First-principles data

Within HSE06-D3(BJ)//r2SCAN+rVV10, the etch step (*O)SiF3 + HCl(g) → *OH + SiClF3(g) (HCl breaking the last Si-O back bond; once the site has reacted with 2 HF) on a-SiO$_{2}$ (4.1 F/nm²) (at the Si that starts bonded to F at 1.56, F at 1.57, F at 1.57 and O at 1.60 Å, whose 1.60 Å bond breaks, 1.45 nm² cell) (remark: one edge is a state of the slab's back; one patch of a glass that a learned potential made; one site of one small amorphous model; the surface is metastable, as it has a lower form) is found to have a slab LUMO energy vs. vacuum after reaction, with any gas-phase product removed of -1.83 eV.